Simulation summary

DFT (PBEsol) gives the (0 1 0) Zn₂HfSnO₆ surface (P2₁/c) (10.7 Å film) a surface energy per unit area of 1.19 J/m^2.

DFT (PBE) predicts that Sc₂CS (P3m1) has a cell volume per atom of 20.0 A^3/atom.

PET-OMAD-S (machine-learned potential) predicts that the (1 1 0) HfTaC₂ surface (P4/mmm) (4.5 Å film) has a surface energy per unit area of 1.84 J/m^2.

rev-vdW-DF2 predicts that a neutral Se vacancy (site 3 of 3) in PtPdSe₃S (P2₁) (24-atom cell) has a computed HOMO-LUMO gap of 0.070 eV.

DFT (PBE) predicts that the (112̄0) face of stumpflite (PtSb) (4.2 Å film) has a surface energy per unit area of 0.37 J/m^2.

DFT (r2SCAN) gives the (112̄0) W₂CO surface (P3m1) (7.3 Å film) an E_vac − E_CBM of 4.39 eV.

DFT (r2SCAN) predicts that neutral interstitial Na in rock-salt sodium fluoride (Fm3̄m) (32-atom cell) (remark: doubtful) has a net magnetic moment of the simulation cell (spin only) of 0.342 μB and a largest local spin magnetic moment μ_spin of 0.004 μB.

DFT (PBE) predicts that a Ge substitutional in face-centered cubic cobalt (1 in 27) has a density of states N(E) averaged over approximately EF ± 0.4 eV of 1.144 states/eV per atom, a spin polarization near the Fermi level of -63.98 %, a net magnetic moment of the simulation cell (spin only) of 41.12 μB and a largest local spin magnetic moment μ_spin of 1.665 μB.